tetragonal Mo₅Ge₃ in I4/mcm, tetragonal, under uniaxial strain of -1.5% in the [110] direction | r²SCAN | mean ε_trans 0.446 %
trigonal Na₂MnF₆ in P-31m, trigonal, (10-10)-layered antiferromagnetic order | r2SCANh | maximum atom-resolved spin moment 2.620 μB | ΔE vs. FM start -0.07 meV per Mn atom
WIr5 in Amm2 | PBEsol | near-Fermi-level density of states (DOS, window half-width ≈ 0.2 eV) 0.780 states/eV per atom
orthorhombic GdFeGe₂ in Cmcm, orthorhombic | HSE06 (remark: doubtful: it relaxed to a cell whose proportions differ from the given one's by over 8%) | ΔH_f -0.4 eV per atom
Y2Sb in P4/nmm | vdW-DF-cx | near-Fermi-level density of states (DOS, window half-width ≈ 0.2 eV) 0.779 states/eV per atom | G_H 38.28 GPa | isotropic Young's modulus in the Voigt–Reuss–Hill (VRH) scheme 96.40 GPa | elastic modulus C11 104.7 GPa | elastic modulus C12 48.36 GPa | elastic modulus C13 36.67 GPa
Hf4GaO8 in F-43m, -0.5% biaxial strain in the (001) plane | r2SCAN+SOC | near-Fermi-level density of states (DOS, window half-width ≈ 0.4 eV) 0.228 states/eV per atom | strain energy E_s 0.285 meV per atom | mean in-plane normal stress in the tension-positive convention -0.574 GPa
tetragonal BaCu₂O₂ in I4₁/amd, tetragonal, under uniaxial strain of +1% in the [100] direction | optB88-vdW | m_h* (harmonic average over directions) 0.915 mₑ
monoclinic HfPt₂Se₆ in C2/m, monoclinic | rev-vdW-DF2 | threshold energy for strong absorption (10 per micrometer) 1.020 eV | optical reflectance for 589 nm light 45.27 % | real part of the complex refractive index at 589 nm 4.042 | real part of the complex refractive index at 193 nm 1.957 | imaginary part of the refractive index at 193 nm 1.871
CsKNH5 in Cm | optB88-vdW (remark: doubtful) | m_h* (harmonic average over directions) 7.180 mₑ
trigonal In₃Ag₂Co₂Sb₃ in P3m1, trigonal, lattice parameters set to In₃Cu₂Co₂Sb₃ values | r²SCAN | near-Fermi-level density of states (DOS, window half-width ≈ 0.2 eV) 0.413 states/eV per atom | G_H 35.15 GPa | isotropic Young's modulus in the Voigt–Reuss–Hill (VRH) scheme 96.48 GPa | elastic modulus C11 163.3 GPa | elastic modulus C12 119.3 GPa | elastic modulus C13 96.63 GPa
monoclinic Y₃Mg₄Al₂ in C2/m, monoclinic | HSE06 | ΔH_f -0.3 eV per atom
FeZnPb2O6 in R3, +1.5% uniaxial strain along [0001] | vdW-DF-cx | total magnetic moment per atom 0.4 μ_B/atom